DFT results

Rb₃ScAs₂ [Ibam] by DFT-HSE06 -> calculated E_g (direct) 1.27 eV, calculated band gap including spin-orbit coupling 1.26 eV
TlTmGeCl₆ [P312] by r²SCAN+rVV10 (remark: 4f levels left out) -> calculated E_g (direct) 4.17 eV, calculated band gap including spin-orbit coupling 3.81 eV, calculated min. direct gap (incl. SOC) 4.01 eV